DFT results

- TiTeSe (P3̄m1, #164): rev-vdW-DF2 E_f -0.93 eV atom⁻¹